NiCdF6 (space group R-3), +2% uniaxial strain along [0001], other dimensions held | DFT-HSE06 (remark: doubtful: two programs disagree under PBEsol) | mean electron mass 2.64 m_e
Ge2I6Sr (space group C2/m), +2% biaxial strain in the (001) plane | r2SCAN+rVV10 | volume 40.0 Å³/atom
BiCo2O6Sb (space group R-3), spins ferromagnetic | optB88-vdW | net moment 0.60 μB/atom
AuS (space group Fm-3m) | rev-vdW-DF2 | calculated band gap 0.00 eV
CrFePt6 (space group P4/mmm) | DFT-PBEsol | energy of formation -0.19 eV/atom
CoPb2 (space group C2/m) | DFT-HSE06 (remark: doubtful: it relaxed to a cell whose proportions differ from the given one's by over 8%) | net moment 0.58 μB/atom
WCu3Ni4 (space group I4/mmm) | DFT-PBEsol | energy of formation 0.02 eV/atom
TaO3 (space group Pm-3m) | DFT-PBEsol | density of states within about 0.4 eV of the Fermi level 0.721 states/eV per atom